Calculations on the initial uptake of Mo(C6H6)2 after the inhibitor butanethiol (100 Pa; a full layer wherever it stays) on bare TiN(100) versus amorphous SiO2 with 4.1 OH per nm² (precursor at 10 Pa) with transition-state theory on rev-vdW-DF2//r2SCAN+rVV10 (no better than guessing on published processes) (remark: this method missed its lab check on sticking probabilities; first steps on ideal surfaces, not a film's selectivity; one patch of a glass that a learned potential made; the limits are for a further step that takes 1 s or no time; the slab has a lower form; this approach missed its lab check on selectivity; uptake on SiO2 may be too low; uptake on TiN(100) may be too low) yield a lower-bound log₁₀ uptake-rate ratio, TiN(100)/SiO2, at 150 °C of -67.4, a lower-bound log₁₀ uptake-rate ratio, TiN(100)/SiO2, at 250 °C of -54.4, a lower-bound log₁₀ uptake-rate ratio, TiN(100)/SiO2, at 350 °C of -45.6, an upper limit of log10 of the uptake rate on TiN(100) over that on SiO2 at 150 °C of -64.0, an upper limit of log10 of the uptake rate on TiN(100) over that on SiO2 at 250 °C of -49.1 and an upper limit of log10 of the uptake rate on TiN(100) over that on SiO2 at 350 °C of -38.9.